First-principles data

elementary step SiH2I2* → SiHI2* + H* on TaSi2(10-12) (Si termination) with N(CH3)2 pre-adsorbed at 3.9 per nm², slab area 1.53 × 10⁻¹⁴ cm² per cell
functional: harmonic transition-state theory on optB88-vdW//rev-vdW-DF2
remark: the same calculation in rev-vdW-DF2 missed its lab check on clean surfaces' barriers; an adsorbed state may be short-lived; it may split as it lands; the layer rearranges into a higher form than its reference, and a lower one may exist; the barrier may be far too high, as the top wasn't joined to the reactant; no saddle, as the path falls straight to the products
log₁₀ of the forward rate constant k_f (s⁻¹) at 200 °C: 4.7
log₁₀ of the forward rate constant k_f (s⁻¹) at 300 °C: 6.0
log₁₀ of the forward rate constant k_f (s⁻¹) at 400 °C: 6.9

reaction NO* → N* + O* on Al/Cu-terminated θ-CuAl2(101)
functional: harmonic transition-state theory on RPBE//rev-vdW-DF2
log₁₀ of the forward rate constant k_f (s⁻¹) at 200 °C: 12.5
log₁₀ of the forward rate constant k_f (s⁻¹) at 300 °C: 12.6
log₁₀ of the forward rate constant k_f (s⁻¹) at 400 °C: 12.7

cleavage of fluorine from surface-bound Al(CH3)F2, with Al(CH3)F and F both staying adsorbed, on Ni2Al3(10-11) terminated by aluminum
functional: harmonic transition-state theory on rev-vdW-DF2
remark: this method missed its lab check on barriers
log₁₀ of the forward rate constant k_f (s⁻¹) at 200 °C: 7.7
log₁₀ of the forward rate constant k_f (s⁻¹) at 300 °C: 8.7
log₁₀ of the forward rate constant k_f (s⁻¹) at 400 °C: 9.4
log10 of the reverse rate constant in s⁻¹ at 300 °C, per site at unit coverages: 11.8
reactive sticking coefficient at 300 °C (log10): 0.0

reaction C2H2* → 2 CH* on Al/Co-terminated CoAl(110) precovered with 4.4 CO per nm², slab area 0.91 × 10⁻¹⁴ cm² per cell
functional: harmonic transition-state theory on optB88-vdW//rev-vdW-DF2
remark: the same calculation in rev-vdW-DF2 missed its lab check on clean surfaces' barriers
log₁₀ of the forward rate constant k_f (s⁻¹) at 200 °C: -5.1
log₁₀ of the forward rate constant k_f (s⁻¹) at 300 °C: -1.9
log₁₀ of the forward rate constant k_f (s⁻¹) at 400 °C: 0.4
log10 of the reverse rate constant in s⁻¹ at 300 °C, per site at unit coverages: 3.7

the reaction (CH3)3CNH2* → CH3C(CH2)(CH3)NH2* + H* on Rh(111) precovered with 1.9 acac per nm², 1.57 nm² cell, acac: acetylacetonate
functional: harmonic transition-state theory on RPBE//rev-vdW-DF2
remark: may be too fast, as any rise to the separated fragments isn't counted; the reactant is unbound in this method, so this means little
log₁₀ of the forward rate constant k_f (s⁻¹) at 200 °C: 3.7
log₁₀ of the forward rate constant k_f (s⁻¹) at 300 °C: 5.3
log₁₀ of the forward rate constant k_f (s⁻¹) at 400 °C: 6.4

MeC(NMe)2* + NH3* → MeC(NMe)(NHMe)* + NH2* on Co(0001), HMe-amd: N,N'-dimethylacetamidine, Me-amd: N,N'-dimethylacetamidinate
functional: harmonic transition-state theory on optB88-vdW//rev-vdW-DF2
remark: the same calculation in rev-vdW-DF2 missed its lab check on barriers
log10 k_fwd (s⁻¹ per site, unit coverages) at 200 °C: 2.8
log10 k_fwd (s⁻¹ per site, unit coverages) at 300 °C: 4.3
log10 k_fwd (s⁻¹ per site, unit coverages) at 400 °C: 5.3
log10 of the reverse rate constant in s⁻¹ at 300 °C, per site at unit coverages: 9.3

OH* dissociation to H* and O* on the Co/Si-terminated CoSi2(110) surface
functional: harmonic transition-state theory on RPBE//rev-vdW-DF2
log₁₀ of the forward rate constant k_f (s⁻¹) at 200 °C: 5.3
log₁₀ of the forward rate constant k_f (s⁻¹) at 300 °C: 6.6
log₁₀ of the forward rate constant k_f (s⁻¹) at 400 °C: 7.5
log10 of the reverse rate constant in s⁻¹ at 300 °C, per site at unit coverages: 1.8

decomposition of surface-bound CH3NCH to surface-bound CH3NC and hydrogen adatom on Ni(111)
functional: harmonic transition-state theory on RPBE//rev-vdW-DF2
log₁₀ of the forward rate constant k_f (s⁻¹) at 200 °C: 7.6
log₁₀ of the forward rate constant k_f (s⁻¹) at 300 °C: 8.7
log₁₀ of the forward rate constant k_f (s⁻¹) at 400 °C: 9.5
log10 of the reverse rate constant in s⁻¹ at 300 °C, per site at unit coverages: 2.5

decomposition of surface-bound PF2O to surface-bound PFO and fluorine adatom on Pt(111)
functional: harmonic transition-state theory on optB88-vdW//rev-vdW-DF2
remark: the same calculation in rev-vdW-DF2 missed its lab check on barriers
log₁₀ of the forward rate constant k_f (s⁻¹) at 200 °C: -4.8
log₁₀ of the forward rate constant k_f (s⁻¹) at 300 °C: -1.8
log₁₀ of the forward rate constant k_f (s⁻¹) at 400 °C: 0.4
log10 of the reverse rate constant in s⁻¹ at 300 °C, per site at unit coverages: 7.3

reaction Ru(C6H6)(chd)* → Ru(chd)* + C6H6* on Ru(10-15) precovered with 5.9 NH per nm², 1.69 nm² cell, chd: 1,3-cyclohexadiene
functional: harmonic transition-state theory on RPBE//rev-vdW-DF2
remark: the layer rearranges into a higher form than its reference, and a lower one may exist; the search may have missed a lower arrangement of the layer; may be too fast, as any rise to the separated fragments isn't counted; the reactant is unbound in this method, so this means little
log₁₀ of the forward rate constant k_f (s⁻¹) at 200 °C: 6.7
log₁₀ of the forward rate constant k_f (s⁻¹) at 300 °C: 7.9
log₁₀ of the forward rate constant k_f (s⁻¹) at 400 °C: 8.7

reaction Si2Cl6* → 2 SiCl3* on Ni-terminated δ-Ni2Si(100) (axes b < a < c) precovered with 3.8 Cl per nm², slab area 1.05 × 10⁻¹⁴ cm² per cell
functional: harmonic transition-state theory on optB88-vdW//rev-vdW-DF2
remark: the same calculation in rev-vdW-DF2 missed its lab check on clean surfaces' barriers; the layer rearranges into a higher form than its reference, and a lower one may exist; the barrier may be too high, as the path starts above the reactants' lowest state; the surface itself rearranges; only an estimate, as no saddle converged; may be too fast, as any rise to the separated fragments isn't counted
log₁₀ of the forward rate constant k_f (s⁻¹) at 200 °C: 5.5
log₁₀ of the forward rate constant k_f (s⁻¹) at 300 °C: 6.6
log₁₀ of the forward rate constant k_f (s⁻¹) at 400 °C: 7.4

the reaction RuCl4* → RuCl3* + Cl* on Al-terminated RuAl(100) precovered with 2.8 CH3CH(CH2)CH3 per nm², 1.07 nm² cell
functional: harmonic transition-state theory on RPBE//rev-vdW-DF2
remark: the layer rearranges into a higher form than its reference, and a lower one may exist; may be too fast, as any rise to the separated fragments isn't counted
log₁₀ of the forward rate constant k_f (s⁻¹) at 200 °C: 9.1
log₁₀ of the forward rate constant k_f (s⁻¹) at 300 °C: 9.8
log₁₀ of the forward rate constant k_f (s⁻¹) at 400 °C: 10.2

HCOOH(ads) → HCO(ads) + OH(ads) on O-covered Mo(110), initial O coverage 10.7 atoms nm⁻², slab area 1.12 × 10⁻¹⁴ cm² per cell
functional: harmonic transition-state theory on RPBE//rev-vdW-DF2
remark: the layer rearranges into a lower form than its reference; the layer has a lower arrangement that the search missed; the barrier may be far too high, as the path may not begin at the reactant's lowest pose; counts from the reactant's rearranged layer; the top may be too high, as its layer is in a higher form than the reactant's
log₁₀ of the forward rate constant k_f (s⁻¹) at 200 °C: 5.6
log₁₀ of the forward rate constant k_f (s⁻¹) at 300 °C: 6.8
log₁₀ of the forward rate constant k_f (s⁻¹) at 400 °C: 7.7

Cl loss from SiClI2* to give SiI2* and Cl* on Si-terminated C49-TiSi2(021) (a axis shortest, b axis longest)
functional: harmonic transition-state theory on r2SCAN+rVV10//rev-vdW-DF2
remark: the same calculation in rev-vdW-DF2 missed its lab check on barriers; the surface itself rearranges; an adsorbate has partly split
log₁₀ of the forward rate constant k_f (s⁻¹) at 200 °C: 5.6
log₁₀ of the forward rate constant k_f (s⁻¹) at 300 °C: 6.9
log₁₀ of the forward rate constant k_f (s⁻¹) at 400 °C: 7.9

CH3CH2CHC* dissociation to CH3CHCHC* + H* over the hexagonal MoSi2(10-11) surface with Si termination
functional: harmonic transition-state theory on RPBE//rev-vdW-DF2
log₁₀ of the forward rate constant k_f (s⁻¹) at 200 °C: -1.6
log₁₀ of the forward rate constant k_f (s⁻¹) at 300 °C: 0.9
log₁₀ of the forward rate constant k_f (s⁻¹) at 400 °C: 2.7
log10 of the reverse rate constant in s⁻¹ at 300 °C, per site at unit coverages: 3.7

SiH3N(CH3)2* → N(CH3)2* + SiH3* on PF3-precovered (2.6 nm⁻²) Ni/Si-terminated NiSi(111), slab area 1.16 × 10⁻¹⁴ cm² per cell
functional: harmonic transition-state theory on r2SCAN+rVV10//rev-vdW-DF2
remark: the same calculation in rev-vdW-DF2 missed its lab check on clean surfaces' barriers; the layer rearranges into a higher form than its reference, and a lower one may exist; an adsorbed state may be short-lived; the saddle has no imaginary mode on a rigid slab; may be too fast, as any rise to the separated fragments isn't counted
log₁₀ of the forward rate constant k_f (s⁻¹) at 200 °C: 10.5
log₁₀ of the forward rate constant k_f (s⁻¹) at 300 °C: 10.9
log₁₀ of the forward rate constant k_f (s⁻¹) at 400 °C: 11.2

elementary step cod* + O* → cyclo[CH2CH2CHCHCH2CHCHCH]* + OH* on the Ir(100) surface, cod: 1,5-cyclooctadiene
functional: harmonic transition-state theory on optB88-vdW//rev-vdW-DF2
remark: the same calculation in rev-vdW-DF2 missed its lab check on barriers
log10 k_fwd (s⁻¹ per site, unit coverages) at 200 °C: 3.1
log10 k_fwd (s⁻¹ per site, unit coverages) at 300 °C: 4.7
log10 k_fwd (s⁻¹ per site, unit coverages) at 400 °C: 5.9
log10 of the reverse rate constant in s⁻¹ at 300 °C, per site at unit coverages: -0.6

cleavage of iodine from surface-bound SiBrI2, with SiBrI and I both staying adsorbed, on Mo5Si3(110) terminated by silicon
functional: harmonic transition-state theory on RPBE//rev-vdW-DF2
remark: the saddle is mainly another motion than the bond's breaking; further bonds break past the saddle
log₁₀ of the forward rate constant k_f (s⁻¹) at 200 °C: 11.4
log₁₀ of the forward rate constant k_f (s⁻¹) at 300 °C: 11.7
log₁₀ of the forward rate constant k_f (s⁻¹) at 400 °C: 11.8
log10 of the reverse rate constant in s⁻¹ at 300 °C, per site at unit coverages: -0.1

transfer of one chlorine atom from CoCl2* to the surface, leaving CoCl*, on CoSi(100) (Co/Si-terminated, 3.4 preadsorbed N(CH3)2/nm²), slab area 1.17 × 10⁻¹⁴ cm² per cell
functional: harmonic transition-state theory on r2SCAN+rVV10//rev-vdW-DF2
remark: the same calculation in rev-vdW-DF2 missed its lab check on clean surfaces' barriers; the energy of spin polarization is rev-vdW-DF2's; the slab's lower magnetic state isn't used
log₁₀ of the forward rate constant k_f (s⁻¹) at 200 °C: 6.8
log₁₀ of the forward rate constant k_f (s⁻¹) at 300 °C: 7.9
log₁₀ of the forward rate constant k_f (s⁻¹) at 400 °C: 8.6
log10 of the reverse rate constant in s⁻¹ at 300 °C, per site at unit coverages: 2.8
log10(reaction probability per collision from the gas) at 300 °C, site blocking by the layer ignored: 0.0

the reaction Pt(CH2CHCH2)2* → Pt(CH2CHCH2)* + CH2CHCH2* on Si-terminated PtSi(011) (axes b < a < c) precovered with 5.7 I per nm², 1.58 nm² cell
functional: harmonic transition-state theory on r2SCAN+rVV10//rev-vdW-DF2
remark: the same calculation in rev-vdW-DF2 missed its lab check on clean surfaces' barriers; the surface itself rearranges; the layer rearranges into a higher form than its reference, and a lower one may exist; an adsorbed state may be short-lived; may be too fast, as any rise to the separated fragments isn't counted
log₁₀ of the forward rate constant k_f (s⁻¹) at 200 °C: 10.5
log₁₀ of the forward rate constant k_f (s⁻¹) at 300 °C: 11.0
log₁₀ of the forward rate constant k_f (s⁻¹) at 400 °C: 11.4

the reaction NH3* + I* → NH2* + HI* on Al/Cu-terminated η2-CuAl(001) (axes b < c < a)
functional: harmonic transition-state theory on r2SCAN+rVV10//rev-vdW-DF2
remark: the same calculation in rev-vdW-DF2 missed its lab check on barriers; a lower minimum lies just before the saddle
log10 k_fwd (s⁻¹ per site, unit coverages) at 200 °C: -6.9
log10 k_fwd (s⁻¹ per site, unit coverages) at 300 °C: -3.2
log10 k_fwd (s⁻¹ per site, unit coverages) at 400 °C: -0.7

the reaction CH3CH* → CH2CH* + H* on Si-terminated HfSi(210) (axes b < c < a)
functional: harmonic transition-state theory on r2SCAN+rVV10//rev-vdW-DF2
remark: the same calculation in rev-vdW-DF2 missed its lab check on barriers
log₁₀ of the forward rate constant k_f (s⁻¹) at 200 °C: 5.2
log₁₀ of the forward rate constant k_f (s⁻¹) at 300 °C: 6.5
log₁₀ of the forward rate constant k_f (s⁻¹) at 400 °C: 7.5
log10 of the reverse rate constant in s⁻¹ at 300 °C, per site at unit coverages: 9.2

Si3H8* → SiH3SiH2* + SiH3* step on Si-terminated NiSi2(111) already holding 1.7 PF3* per nm², slab area 1.15 × 10⁻¹⁴ cm² per cell
functional: harmonic transition-state theory on optB88-vdW//rev-vdW-DF2
remark: the same calculation in rev-vdW-DF2 missed its lab check on clean surfaces' barriers; only an estimate, as no saddle converged
log₁₀ of the forward rate constant k_f (s⁻¹) at 200 °C: 2.1
log₁₀ of the forward rate constant k_f (s⁻¹) at 300 °C: 3.8
log₁₀ of the forward rate constant k_f (s⁻¹) at 400 °C: 5.0

the reaction Hf(MeCp)2(NH)* → Hf(MeCp)(NH)* + (MeCp)* on Hf/N-terminated HfN(100)
functional: harmonic transition-state theory on r2SCAN+rVV10//rev-vdW-DF2
remark: the same calculation in rev-vdW-DF2 missed its lab check on barriers; an adsorbate's ring lies on the surface, and has nearly left its metal
log₁₀ of the forward rate constant k_f (s⁻¹) at 200 °C: 10.0
log₁₀ of the forward rate constant k_f (s⁻¹) at 300 °C: 10.6
log₁₀ of the forward rate constant k_f (s⁻¹) at 400 °C: 11.0